Simulation summary

Within GGA-PBE, a (001)-oriented film of Mo2Si6W (t_film ≈ 10 Å, surface ∥ parent {100}_tet, Ta replacing the outermost Mo) is found to have a WF of 4.82 eV.
Within DFT-LDA, a (11-20)-oriented film of CoPt (thickness ≈ 8 Å, indexed as {110} in the underlying cubic cell, Ni substituted for the outermost Co) is found to have a WF of 5.30 eV.